Calculated properties

When an In atom (bonded to 6 O; 3.58 Å from the defect) at an O vacancy holding one H (charge +1; as H on metal; the missing O was bonded to 1 In, 2 Ga and 1 Zn; nearest metals Zn at 2.0 Å, Ga at 2.2 Å, In at 2.3 Å, Zn at 3.3 Å and Ga at 3.4 Å) in amorphous InGaZnO₄ (a-InGaZnO₄) is calculated with HSE06 on r²SCAN geometries (remark: such values missed their lab check, which had only other elements; a learned potential made the glass; includes a lasting rearrangement of the glass), the indium-115 quadrupolar coupling C_Q is -239 MHz.
When an In atom (bonded to 5 O; to 6 O without the defect; 2.59 Å from the defect) at an O vacancy (charge +2; the missing O was bonded to 1 In, 2 Ga and 1 Zn; nearest metals Zn at 2.3 Å, In at 2.6 Å, Ga at 2.8 Å, Ga at 2.9 Å and Ga at 3.1 Å) in amorphous In-Ga-Zn oxide (In:Ga:Zn = 1:3:6) is calculated with DFT (r2SCAN) (remark: such values missed their lab check, which had only other elements; a learned potential made the glass), the indium-115 quadrupolar coupling C_Q is 362 MHz and the electric-field-gradient (EFG) asymmetry η is 0.81.
We ran LAK on r²SCAN geometries on an In atom (bonded to 5 O; to 6 O without the defect; 3.00 Å from the defect) at interstitial H (charge -1; as a hydroxyl; nearest metals In at 2.6 Å, In at 2.7 Å, In at 3.0 Å, In at 3.1 Å and In at 3.2 Å) in amorphous In₂O₃ (a-In₂O₃) (remark: such values missed their lab check, which had only other elements; a learned potential made the glass; it may ionize in a larger cell; metals trap two of the electrons, and in HSE06 such forms are almost never as stable as charge +1; includes a lasting rearrangement of the glass; the sign means little, as η is near 1) and found that its indium-115 quadrupolar coupling C_Q is -263 MHz.
We ran LAK on r²SCAN geometries on an In atom (bonded to 6 O; 3.88 Å from the defect) at an O vacancy holding two H (charge +2; as one H on metal and a hydroxyl; the missing O was bonded to 2 In and 2 Zn; nearest metals In at 2.0 Å, Zn at 2.1 Å, In at 2.7 Å, Zn at 3.3 Å and Zn at 3.4 Å) in amorphous In-Zn mixed oxide with a molar In-to-Zn ratio of 2:1 (remark: such values missed their lab check, which had only other elements; a learned potential made the glass) and found that its indium-115 quadrupolar coupling C_Q is 282 MHz.
We ran DFT (r2SCAN) on an In atom (bonded to 6 O; 3.43 Å from the defect) at an O vacancy holding two H (charge +2; as one H on metal and a hydroxyl; the missing O was bonded to 3 In; nearest metals In at 1.8 Å, In at 2.2 Å, In at 2.3 Å, In at 3.7 Å and In at 3.7 Å) in amorphous In-Ga mixed oxide with a molar In-to-Ga ratio of 3:1 (remark: such values missed their lab check, which had only other elements; a learned potential made the glass) and found that its indium-115 quadrupolar coupling C_Q is 175 MHz and its electric-field-gradient (EFG) asymmetry η is 0.80.
We ran HSE06 on r²SCAN geometries on an In atom (bonded to 6 O at 2.06 to 2.44 Å) in amorphous phase of In-Ga-Zn-O with 4:1:1 cation stoichiometry (defect-free, melt-quenched sample 1) (remark: such values missed their lab check, which had only other elements; a learned potential made the glass) and found that its indium-115 quadrupolar coupling C_Q is -258 MHz.
We ran DFT (r2SCAN) on an In atom (bonded to 6 O; 3.92 Å from the defect) at an O vacancy (charge 0; the missing O was bonded to 2 Ga and 1 Zn; nearest metals Ga at 1.4 Å, Ga at 1.5 Å, Zn at 2.1 Å, Ga at 2.8 Å and Ga at 3.7 Å) in amorphous phase of In-Ga-Zn-O with 2:1:1 cation stoichiometry (remark: such values missed their lab check, which had only other elements; a learned potential made the glass) and found that its indium-115 quadrupolar coupling C_Q is 140 MHz and its electric-field-gradient (EFG) asymmetry η is 0.51.
We ran LAK on r²SCAN geometries on an In atom (bonded to 5 O; 3.49 Å from the defect) at an O vacancy holding one H (charge -1; as H on metal; the missing O was bonded to 1 In, 2 Ga and 1 Zn; nearest metals Zn at 1.8 Å, In at 2.2 Å, Ga at 2.4 Å, Ga at 3.1 Å and Zn at 3.4 Å) in amorphous In-Ga-Zn oxide (In:Ga:Zn = 1:2:1) (remark: such values missed their lab check, which had only other elements; a learned potential made the glass; it may ionize in a larger cell; metals trap two of the electrons, and in HSE06 such forms are almost never as stable as charge +1) and found that its indium-115 quadrupolar coupling C_Q is -270 MHz.
When an In atom (bonded to 5 O; to 6 O without the defect; 2.60 Å from the defect) at an O vacancy holding two H (charge +2; as one H on metal and a hydroxyl; the missing O was bonded to 2 In, 1 Ga and 1 Zn; nearest metals Zn at 1.9 Å, In at 2.2 Å, Ga at 2.4 Å, In at 2.6 Å and Zn at 3.2 Å) in amorphous phase of In-Ga-Zn-O with 2:1:2 cation stoichiometry is calculated with HSE06 on r²SCAN geometries (remark: such values missed their lab check, which had only other elements; a learned potential made the glass), the indium-115 quadrupolar coupling C_Q is -192 MHz.
We ran DFT (r2SCAN) on an In atom (bonded to 6 O; 3.77 Å from the defect) at an O vacancy (charge +2; the missing O was bonded to 4 In; nearest metals In at 2.3 Å, In at 2.5 Å, In at 2.6 Å, In at 2.7 Å and Zn at 3.2 Å) in amorphous In-Zn oxide (In:Zn = 5:1) (remark: such values missed their lab check, which had only other elements; a learned potential made the glass; the sign means little, as η is near 1) and found that its indium-115 quadrupolar coupling C_Q is 170 MHz and its electric-field-gradient (EFG) asymmetry η is 0.95.
When an In atom (with a share of the trapped electrons; neighbours O at 2.07, 2.11 and 2.14 Å; H at 2.40 Å; nearest metal In at 2.79 Å; 2.09 Å from the defect) at an O vacancy holding one H (charge -1; as H on metal; the missing O was bonded to 2 In and 2 Zn; nearest metals Zn at 2.0 Å, Zn at 2.1 Å, In at 2.1 Å, In at 2.3 Å and In at 3.7 Å) in amorphous phase of In-Ga-Zn-O with 5:1:6 cation stoichiometry is calculated with HSE06 on r²SCAN geometries (remark: such values missed their lab check, which had only other elements; a learned potential made the glass; metals trap two of the electrons, and in HSE06 such forms are almost never as stable as charge +1; includes a lasting rearrangement of the glass), the indium-115 quadrupolar coupling C_Q is -291 MHz and the electric-field-gradient (EFG) asymmetry η is 0.20.
When an In atom (bonded to 6 O at 2.09 to 2.39 Å) in amorphous In-Ga mixed oxide with a molar In-to-Ga ratio of 1:1 (defect-free, melt-quenched sample 3) is calculated with r²SCAN with semicore states (remark: such values missed their lab check, which had only other elements; a learned potential made the glass), the indium-115 quadrupolar coupling C_Q is -162 MHz.
When an In atom (bonded to 6 O; 3.24 Å from the defect) at interstitial H (charge +1; as a hydroxyl; nearest metals Ga at 2.5 Å, Ga at 2.5 Å, In at 2.6 Å, Ga at 2.7 Å and In at 3.1 Å) in amorphous phase of In-Ga-Zn-O with 2:2:1 cation stoichiometry is calculated with LAK on r²SCAN geometries (remark: such values missed their lab check, which had only other elements; a learned potential made the glass), the indium-115 quadrupolar coupling C_Q is -230 MHz.
We ran HSE06 on r²SCAN geometries on an In atom (bonded to 6 O; 2.70 Å from the defect) at interstitial H (charge -1; as H on metal; nearest metals Ga at 1.6 Å, Zn at 2.0 Å, In at 2.7 Å, Zn at 3.0 Å and Zn at 3.3 Å) in amorphous phase of In-Ga-Zn-O with 4:2:3 cation stoichiometry (remark: such values missed their lab check, which had only other elements; a learned potential made the glass; usually not the lowest form at this charge) and found that its indium-115 quadrupolar coupling C_Q is 239 MHz.
We ran DFT (r2SCAN) on an In atom (bonded to 6 O at 2.14 to 2.36 Å) in amorphous In-Zn mixed oxide with a molar In-to-Zn ratio of 1:3 (defect-free, melt-quenched sample 4) (remark: such values missed their lab check, which had only other elements; a learned potential made the glass) and found that its indium-115 quadrupolar coupling C_Q is -176 MHz and its electric-field-gradient (EFG) asymmetry η is 0.86.
We ran HSE06 on r²SCAN geometries on an In atom (with a share of the trapped electrons; neighbours O at 2.13, 2.14 and 2.19 Å; nearest metal In at 3.00 Å; 2.39 Å from the defect) at interstitial H (charge -1; as a hydroxyl; nearest metals In at 2.4 Å, In at 2.5 Å, In at 2.6 Å, In at 2.7 Å and In at 2.9 Å) in amorphous phase of In-Ga-Zn-O with 10:1:1 cation stoichiometry (remark: such values missed their lab check, which had only other elements; a learned potential made the glass; the structure isn't a minimum in HSE06; it may ionize in a larger cell; metals trap two of the electrons, and in HSE06 such forms are almost never as stable as charge +1; includes a lasting rearrangement of the glass; the sign means little, as η is near 1) and found that its indium-115 quadrupolar coupling C_Q is 297 MHz and its electric-field-gradient (EFG) asymmetry η is 0.94.
When an In atom (bonded to 5 O; 3.41 Å from the defect) at interstitial H (charge +1; as a hydroxyl; nearest metals Ga at 2.5 Å, Zn at 2.6 Å, Zn at 2.6 Å, Zn at 2.7 Å and Zn at 2.7 Å) in amorphous In-Ga-Zn oxide (In:Ga:Zn = 1:3:2) is calculated with DFT (r2SCAN) (remark: such values missed their lab check, which had only other elements; a learned potential made the glass), the indium-115 quadrupolar coupling C_Q is 329 MHz and the electric-field-gradient (EFG) asymmetry η is 0.49.
We ran LAK on r²SCAN geometries on an In atom (bonded to 5 O at 2.08 to 2.19 Å) in amorphous phase of In-Ga-Zn-O with 3:1:2 cation stoichiometry (defect-free, melt-quenched sample 1) (remark: such values missed their lab check, which had only other elements; a learned potential made the glass) and found that its indium-115 quadrupolar coupling C_Q is 270 MHz.
When an In atom (bonded to 6 O at 2.02 to 2.62 Å) in amorphous In-Ga mixed oxide with a molar In-to-Ga ratio of 2:1 (defect-free, melt-quenched sample 2) is calculated with LAK on r²SCAN geometries (remark: such values missed their lab check, which had only other elements; a learned potential made the glass), the indium-115 quadrupolar coupling C_Q is 255 MHz.